Within DFT-PBEsol, rutile TiO2 with 1 Ti replaced by Y and 1 interstitial hydrogen in a supercell of 16 formula units (lowest arrangement found, stress-free, space group P1, the ideal rutile cell's axes a ≤ b) (remark: not checked against measurements; the rutile cell can't hold a distortion that may lower it) is found to have an a-axis length of 4.592 Å, a unit cell parameter b of 4.669 Å, a unit cell parameter c of 2.982 Å, a volume per formula unit of 31.96 Å^3 and a greatest deviation of any interaxial angle from 90° of 1.0 deg.
rock-salt GaN with 18.8% Ge substitution and 6.25% compensating cation vacancies (both per cation site) (stress-free, one quasi-random Ga36Ge9N48 cell) was studied in DFT-PBEsol (remark: not checked against measurements), where its cell length a equals 4.214 Å.
layered hexagonal (held flat) Al0.67Sc0.33N with In on 8.33% of the cation sites (stress-free, one quasi-random Al28Sc16In4N48 cell) was studied in DFT (LDA) (remark: not checked against measurements), where its cell length a equals 3.444 Å and its c lattice parameter equals 4.291 Å.
TiO2:Sn (rutile, 1 Sn_Ti in 8 f.u.) ((001) film at +2% biaxial strain, space group P1, the ideal rutile cell's axes a ≤ b) was studied in DFT-PBEsol (remark: not checked against measurements), where its a-axis length equals 4.715 Å, its unit cell parameter b equals 4.715 Å, its unit cell parameter c equals 2.942 Å, its volume per formula unit equals 32.71 Å^3 and its greatest deviation of any interaxial angle from 90° equals 0.3 deg.